{"compound": "N2H4 adsorbed on Ru(0001) precovered with 2.9 tmm per nm²", "system": "1.02 nm² cell, tmm: trimethylenemethane", "method": "RPBE//rev-vdW-DF2", "remark": "the same calculation in rev-vdW-DF2 missed its lab check on clean surfaces", "adsorption energy (negative if bound) [eV]": 0.78, "change in adsorption energy from the clean surface (positive if weaker) [eV]": 1.57}
{"compound": "RhH(PF3)4 on O-precovered Rh(111) (7.6 O/nm²)", "system": "1.57 nm² cell", "method": "rev-vdW-DF2", "remark": "this method missed its lab check on clean surfaces; an adsorbed state may be short-lived; it may split as it lands; the layer has a lower arrangement that the search missed; the search may have missed a lower arrangement of the layer", "adsorption energy (negative if bound) [eV]": -0.65}
{"compound": "H2O2(ads) on Ir(111) with an initial acetylacetonate coverage of 3.1 per nm²", "system": "1.61 nm² cell, acac: acetylacetonate", "method": "rev-vdW-DF2", "remark": "this method missed its lab check on clean surfaces; the layer has a lower arrangement that the search missed; the search may have missed a lower arrangement of the layer", "adsorption energy (negative if bound) [eV]": -0.45}
{"compound": "MoO2Br2 on Al-precovered Mo(321) (5.4 Al/nm²)", "system": "1.11 nm² cell", "method": "rev-vdW-DF2", "remark": "this method missed its lab check on clean surfaces; it may split as it lands", "adsorption energy (negative if bound) [eV]": -5.46}
{"compound": "NiCp(NO) adsorbed on Al/Ni-terminated NiAl(110) precovered with 6.4 CH3 per nm²", "system": "0.94 nm² cell", "method": "optB88-vdW//rev-vdW-DF2", "remark": "the same calculation in rev-vdW-DF2 missed its lab check on clean surfaces", "adsorption energy (negative if bound) [eV]": -1.90, "change in adsorption energy from the clean surface (positive if weaker) [eV]": 0.33}
{"compound": "acetic acid adsorbed on GaN(10-10), with one F on each top Ga and one H on each top N", "system": "coverage 1.01 per nm², intact", "method": "rev-vdW-DF2//r2SCAN+rVV10", "remark": "not checked against measurements", "adsorption energy (negative if bound) [eV]": -0.86}
{"compound": "SiCl4 adsorbed on Ni-terminated δ-Ni2Si(100) (axes b < a < c) precovered with 15.3 Si per nm²", "system": "1.05 nm² cell", "method": "optB88-vdW//rev-vdW-DF2", "remark": "the same calculation in rev-vdW-DF2 missed its lab check on clean surfaces", "adsorption energy (negative if bound) [eV]": -0.60}
{"compound": "EtSH adsorbed on fluorinated α-Al2O3(0001), with 5.1 terminal F and 5.1 bridging F per nm²", "system": "coverage 0.73 per nm², intact", "method": "rev-vdW-DF2//r2SCAN+rVV10", "remark": "not checked against measurements", "adsorption energy (negative if bound) [eV]": -0.90}
{"compound": "CF2 on hydroxylated MgO(111) with a bridging-OH density of 13.1 per nm²", "system": "coverage 1.09 per nm², intact", "method": "rev-vdW-DF2//r2SCAN+rVV10", "remark": "not checked against measurements; at best metastable, as a reacted form is lower in r2SCAN+rVV10", "adsorption energy (negative if bound) [eV]": -0.71}
{"compound": "NiCp2 adsorbed on Ni/Si-terminated NiSi(111) precovered with 3.9 I per nm²", "system": "1.54 nm² cell", "method": "optB88-vdW//rev-vdW-DF2", "remark": "the same calculation in rev-vdW-DF2 missed its lab check on clean surfaces", "adsorption energy (negative if bound) [eV]": -1.50, "change in adsorption energy from the clean surface (positive if weaker) [eV]": 0.41}